Computed values

formula, space group, theory, remark, bulk modulus B_0 [GPa]
CaPdCuGa, R3m, PET-OMAD-S (machine-learned potential), -, 53
Ag3CuSi2Se6, P1, PET-OMat-S (machine-learned potential), -, 50
ZnCaOTe, P6_3mc, DFT-PBEsol, -, 55
Ti3CuN, P63/mmc, DFT-PBEsol, -, 155
TaAlBa2O6, Fm-3m, DFT-HSE06, -, 178
LaCuSn, P63mc, DFT-HSE06, doubtful, 68
CaBa2SiO, C2/m, DFT-r2SCAN, -, 43
Zr2Lu2Se7, Fd-3m, SevenNet-l3i5 (machine-learned potential), -, 72
EuNiZnAl2, I4mm, DFT-PBEsol, -, 81
Pt2Ti2Ca, I4/mmm, DFT-HSE06, -, 124
PCl2Br, P1, DFT (LDA), -, 10
PdCu2Cr, P4/mmm, DFT-PBEsol, -, 162
PbGe3Si2N8, R3m, PET-OMat-S (machine-learned potential), -, 214
HfZrZnN, C2/m, DFT-PBEsol, -, 144
GaAg2BS4, I-4, PET-OMAD-S (machine-learned potential), -, 82
Sr2P2O7, C2/m, MACE-MPA-0 (machine-learned potential), -, 79